Simulation summary

Hf3GeCN in P-3m1 | PBEsol | elastic constant C33 315.1 GPa | elastic constant C44 139.7 GPa | Poisson's ratio (Hill average) 0.249
Ti2Ta2NbRu5 in P4/mmm | PBEsol | elastic constant C33 386.0 GPa | elastic constant C44 79.54 GPa | Poisson's ratio (Hill average) 0.322 | longitudinal speed of sound in a polycrystal 5.655 km/s | transverse speed of sound in a polycrystal 2.895 km/s | elastic Debye temperature 391.5 K